First-principles data

α-Si3N4 [P31c], +1% biaxial strain in the (0001) plane by PET-MAD-S 1.6 (machine-learned potential) → strain energy 3.064 meV per atom, average of the two in-plane principal stresses (tension taken as positive) 4.659 GPa
FeCo$_{3}$PdNi$_{3}$ [P$\bar{4}$m2], -1.2% strain applied along the [001] axis by SevenNet-0 (machine-learned potential) → strain energy 0.439 meV per atom, uniaxial stress σ (positive in tension) -0.986 GPa
WMoS4, sheet, -0.75% biaxial strain in its plane by GFN1-xTB (tight binding) → strain energy 1.306 meV per atom, avg. in-plane σ$_{2D}$ (tension > 0) -0.947 N/m
ZrTaCN [R3m], +1.5% isotropic strain within the (0001) plane by PET-OMat-S (machine-learned potential) → strain energy 7.685 meV per atom, average of the two in-plane principal stresses (tension taken as positive) 6.875 GPa
Cd2SSe [P3m1], -1.5% biaxial strain in the (11-20) plane by MACE-MPA-0 (machine-learned potential) → strain energy 2.464 meV per atom, average of the two in-plane principal stresses (tension taken as positive) -0.910 GPa
ordered SrZr$_{0.5}$Ti$_{0.5}$O$_{3}$ [Fm$\bar{3}$m], +2% strain applied along the [111] axis by DFT-PBEsol → strain energy 3.323 meV per atom, uniaxial stress σ (positive in tension) 4.162 GPa
ordered HgSe$_{0.5}$Te$_{0.5}$ [P3m1], +2.4% strain applied along the [11$\bar{2}$0] axis by PBE+D3(BJ) → strain energy 1.497 meV per atom, uniaxial stress σ (positive in tension) 0.672 GPa
SnPbSeTe [R3m], -2.4% strain applied along the [0001] axis by rev-vdW-DF2 → strain energy 2.346 meV per atom, uniaxial stress σ (positive in tension) -0.995 GPa
alpha-PbO2-type TiO$_{2}$, -0.5% strain applied along the [001] axis by DFT (LDA) → strain energy 0.250 meV per atom, uniaxial stress σ (positive in tension) -1.338 GPa
ordered Hf$_{0.25}$Zr$_{0.75}$O$_{2}$ [P$\bar{4}$m2], [001]–[110] shear strain: +6.75% by DFT-PBEsol → strain energy 5.187 meV per atom, σ$_{shear}$ 2.279 GPa
orthorhombic Co$_{2}$P, (100) biaxial strain, ε$_{∥}$ = +2.4%, ε$_{⊥}$ = 0 by DFT-PBEsol → strain energy 20.99 meV per atom, average of the two in-plane principal stresses (tension taken as positive) 13.00 GPa
SnMgO$_{2}$, isolated sheet, uniaxial strain ε$_{xx}$ = -1.5%, x ∥ shortest lattice vector by PET-OMat-S+D3(BJ) (machine-learned potential) → strain energy 0.981 meV per atom, 2D uniaxial stress σ (positive in tension) -0.535 N/m
PdPt$_{2}$Ni [Pmmm], -3.6% axial strain along [010] at fixed cross-section by EAM (force field) → strain energy 16.66 meV per atom, uniaxial stress σ (positive in tension) -10.79 GPa
ScAl$_{2}$GaO$_{6}$ [R3], [1$\bar{1}$00]–[0001] shear strain: +1.12% by DFT-r2SCAN → strain energy 0.403 meV per atom, σ$_{shear}$ 1.169 GPa
Sc2GeSiO7 [Cm], -3% biaxial strain in the (001) plane by DFT-PBEsol (remark: doubtful) → strain energy 13.50 meV per atom
B2 MnNi, (110) biaxial strain, ε$_{∥}$ = +2.4%, ε$_{⊥}$ = 0 by PET-OMat-S (machine-learned potential) (remark: not the ground state) → strain energy 14.77 meV per atom, average of the two in-plane principal stresses (tension taken as positive) 7.528 GPa
luzonite-type In$_{0.75}$Ga$_{0.25}$As [P$\bar{4}$3m], +3% isotropic strain within the (001) plane by DFT-PBEsol → strain energy 10.51 meV per atom, average of the two in-plane principal stresses (tension taken as positive) 2.173 GPa
ordered NaAgSe$_{0.5}$Te$_{0.25}$S$_{0.25}$ [I4mm], -0.8% strain applied along the [100] axis by MACE-MPA-0 (machine-learned potential) → strain energy 0.141 meV per atom, uniaxial stress σ (positive in tension) -0.251 GPa
ordered Ba$_{2}$Mg$_{0.5}$Zn$_{0.5}$As$_{2}$ [I222], -1.5% isotropic strain within the (001) plane by PET-OMat-S (machine-learned potential) → strain energy 3.316 meV per atom, average of the two in-plane principal stresses (tension taken as positive) -1.135 GPa
Bi$_{2}$MnFeO$_{6}$ [R3], +3% isotropic strain within the (0001) plane by SevenNet-l3i5 (machine-learned potential) → strain energy 16.63 meV per atom, average of the two in-plane principal stresses (tension taken as positive) 6.822 GPa
ZrSe$_{3}$ [P2$_{1}$/m], +1.5% axial strain along [100] at fixed cross-section by rev-vdW-DF2 → strain energy 1.324 meV per atom, uniaxial stress σ (positive in tension) 1.325 GPa
La$_{4}$LuSc$_{3}$O$_{12}$ [P$\bar{1}$], +2% axial strain along [001] at fixed cross-section by DFT-PBEsol → strain energy 3.551 meV per atom, uniaxial stress σ (positive in tension) 4.498 GPa
ordered W$_{0.5}$Mo$_{0.5}$SSe [P$\bar{6}$m2], (0001) biaxial strain, ε$_{∥}$ = +3%, ε$_{⊥}$ = 0 by PBE+D3(BJ) → strain energy 25.12 meV per atom, average of the two in-plane principal stresses (tension taken as positive) 6.976 GPa
SrSn$_{2}$Si$_{2}$ [P$\bar{3}$m1], +1.5% strain applied along the [0001] axis by DFT-PBE → strain energy 0.814 meV per atom, uniaxial stress σ (positive in tension) 0.677 GPa